Simulation summary

formula  symmetry  theory  result
Ca2MnPtO6  C2/m, no. 12  r²SCAN+U shifted to the HSE06 gap  refractive index at 589 nm in a direction 14° from the a axis 3.36; index of refraction at 13° to the b-axis for a wavelength of 589 nm 3.65; refractive index at 589 nm at 25° to the c axis 3.93
Li2Ba2RuO6  C2/m, no. 12  DFT (r2SCAN)  formation enthalpy -2.11 eV per atom
FeNi3  R-3m, no. 166  DFT (r2SCAN)  shear elastic modulus 90.6 GPa; Young modulus 237 GPa; ν 0.31; mass density 8.88 g/cm^3; bulk modulus 206 GPa; universal anisotropy index A^U 1.4
Ba2MgAu3Sn4  P-4m2, no. 115  DFT (r2SCAN)  5d-projected local density of states at the Fermi level per eV per barium atom 0.33; 5d-projected local density of states at the Fermi level per eV per gold atom 0.10; 5s-projected local density of states at the Fermi level per eV per tin atom 0.050; 5p-projected local density of states at the Fermi level per eV per tin atom 0.50
double perovskite Ca2CoWO6  -  hybrid DFT (HSE06)  calculated band gap Eg 3.59 eV
NdTa3O9  P2_1/m, no. 11  DFT (r2SCAN)  elastic stiffness constant C46 -2.8 GPa
BaSrZnGe  F-43m  DFT (r2SCAN)  minimum Ba–Ge interatomic distance 3.42 Å; minimum Sr–Zn interatomic distance 3.42 Å
NiPtCm2O6  P2_1/c, no. 14  r²SCAN+U  calculated band gap Eg 2.01 eV
CaNi2In2  C2/m, no. 12  DFT (r2SCAN)  formation enthalpy -0.29 eV per atom
La3InCrS7  P1, no. 1  DFT (r2SCAN)  formation enthalpy -1.89 eV per atom
BaPd2Al  R-3m  DFT (r2SCAN)  5d-projected local density of states at the Fermi level per eV per barium atom 0.50; 4d-projected local density of states at the Fermi level per eV per palladium atom 0.18; 3p-projected local density of states at the Fermi level per eV per aluminum atom 0.55
C13H11N3O5  P2_1, no. 4  r²SCAN+rVV10  minimum H–O interatomic distance 0.98 Å; minimum H–N interatomic distance 1.02 Å; minimum C–H interatomic distance 1.08 Å; minimum C–O interatomic distance 1.23 Å; minimum O–N interatomic distance 1.23 Å; minimum C–N interatomic distance 1.31 Å
K2NbF6  P4_2/mnm, no. 136  DFT (r2SCAN)  saturation magnetic polarisation Js 0.068 T
Sc4SnC2Te  P-6m2  DFT (r2SCAN)  mean Bader atomic volume of scandium 10.7 Å^3; mean Bader atomic volume of tin 34.4 Å^3; mean Bader atomic volume of carbon 19.0 Å^3; mean Bader atomic volume of tellurium 30.8 Å^3
YAg6Si2  P4/mmm  DFT (r2SCAN)  volume-normalized absorption cross section of a small nanosphere in water (400–700 nm) 24 μm²/μm³; volume-normalized absorption cross section of a small nanosphere in water (700–1350 nm) 4.7 μm²/μm³
Bi2W3O10(TeO3)2  C2/c  DFT (r2SCAN)  zz component of the Bi electric-field-gradient tensor in its principal axis system -27.0 ×10²¹ V/m²; electric field gradient asymmetry η at the bismuth nucleus 0.94; Bi quadrupolar coupling constant CQ (absolute value) 276 MHz; highest nuclear quadrupole resonance frequency of bismuth 42.5 MHz; zz component of the Te electric-field-gradient tensor in its principal axis system -53.1 ×10²¹ V/m²; electric field gradient asymmetry η at the tellurium nucleus 0.48
Hf2Rh2Sn  P4/mbm  DFT (r2SCAN)  5p-projected electron count per Sn site in the occupied bands 2.8; tin 5p band centre (filled states only, Fermi level at zero) -3.43 eV
CaPdTeO6  P-31c, no. 163  DFT (r2SCAN)  minimum Te–O interatomic distance 1.94 Å; minimum Pd–O interatomic distance 2.00 Å; minimum Ca–O interatomic distance 2.37 Å
Na7PaO6  R3, no. 146  hybrid DFT (HSE06)  calculated min. direct gap 4.65 eV; calculated fundamental gap including spin–orbit effects 4.16 eV; calculated direct band gap with SOC 4.39 eV
CaSc2Ga6  Immm  DFT (r2SCAN)  mean Bader atomic volume of calcium 15.1 Å^3; mean Bader atomic volume of scandium 12.1 Å^3; mean Bader atomic volume of gallium 23.9 Å^3
CaBPO5  P3_121, no. 152  DFT (r2SCAN)  mn* parallel to the (001) plane 0.57 m_e; c-axis electron effective mass 0.49 m_e
CsGdBeS3  Cmcm, no. 63  r²SCAN+rVV10  splitting between the top valence band and the next same-spin band 0.00 eV
Fe5Ge  Cmmm, no. 65  DFT (r2SCAN)  zz component of the Ge electric-field-gradient tensor in its principal axis system 2.81 ×10²¹ V/m²; electric field gradient asymmetry η at the germanium nucleus 0.47; Ge quadrupolar coupling constant CQ (absolute value) 13.3 MHz; highest nuclear quadrupole resonance frequency of germanium 2.18 MHz
Pd7Ge  Fm-3m  DFT (r2SCAN)  ħω_p (intraband, unscreened) 3.57 eV; plasmonic figure of merit −ε′/ε″ at 633 nm 0.59; percentage of solar radiation absorbed by an opaque slab 32 %; daylight transmittance of a 10 nm film 22 %; average interband dielectric loss factor ε″ over the 800–2500 nm band 63
LaAuBi2  I4/mmm, no. 139  r²SCAN+rVV10  N(EF) 0.40 per eV per atom
La6GaSb2  P-62m, no. 189  r²SCAN+rVV10  elastic stiffness constant C11 83.6 GPa; elastic stiffness constant C12 38.8 GPa; elastic stiffness constant C13 32.5 GPa; elastic stiffness constant C33 70.8 GPa; elastic stiffness constant C44 30.5 GPa
Tb2Pd2Pb  P4/mbm, no. 127  DFT (r2SCAN)  worst-axis ρ0λ 19.4 ×10⁻¹⁶ Ω m²
C22H32N12O10Zn  P-1, no. 2  r²SCAN+rVV10 shifted to the HSE06 gap  long-wavelength index of refraction 1.76; electronic dielectric constant 3.09; real refractive index (589 nm) 1.80; birefringence in the long-wavelength limit 0.418; Δn(589 nm) 0.475; reciprocal dispersive power 22
KFe(SeO4)2  C2/m, no. 12  r²SCAN+U  mean Bader atomic volume of potassium 20.3 Å^3; mean Bader atomic volume of iron 7.5 Å^3; mean Bader atomic volume of selenium 8.4 Å^3; mean Bader atomic volume of oxygen 16.2 Å^3
Ti4GaN2  Cmcm, no. 63  DFT (r2SCAN)  2p-projected electron count per N site in the occupied bands 4.2; nitrogen 2p band centre (filled states only, Fermi level at zero) -5.30 eV
Er2MgS4  Fd-3m, no. 227  DFT (r2SCAN)  CBM effective mass 0.47 m_e
Ca3RuIn3Sn2  P-62m  DFT (r2SCAN)  cell volume per atom 25.2 A^3/atom